When the La-Au-Al-Sn compound La2Au4Al3Sn (No. 115) is calculated with r2SCAN meta-GGA (remark: metallic, and in good metals electrons carry most of the heat), the ratio of bulk modulus to shear modulus is 2.60, the longitudinal sound velocity vL is 3.91 km/s, the transverse acoustic velocity is 1.97 km/s, the vm is 2.21 km/s, the Debye temperature is 236 K and the theoretical minimum κL is 0.56 W m⁻¹ K⁻¹.